Computed values

3C-GaP, sulfur on the phosphorus site neighboring zinc on the gallium site, charge 0, atom: P with 1 Zn at 2.33 Å and 3 Ga at 2.33 to 2.35 Å, 2.3 Å from the defect | PBEsol ΔSCF on r2SCAN geometries (remark: such values missed their lab check, which had only other elements; one k-point can split like atoms by about 0.3 eV) | P 2p core-level shift (CLS) referenced to the ideal bulk crystal: -0.27 eV
zinc-blende InP, silicon on the indium site neighboring an indium vacancy defect, charge -2, atom: P with 1 Si at 2.23 Å and 2 In at 2.58 Å, 2.2 Å from the defect | r2SCAN ΔSCF (remark: such values missed their lab check, which had only other elements; one k-point can split like atoms by about 0.3 eV) | P 2p core-level shift (CLS) referenced to the ideal bulk crystal: -0.58 eV | initial-state contribution to the P 2p core-level shift relative to the perfect crystal: -0.66 eV | core-hole screening component of the phosphorus 2p XPS chemical shift vs. the defect-free crystal: 0.08 eV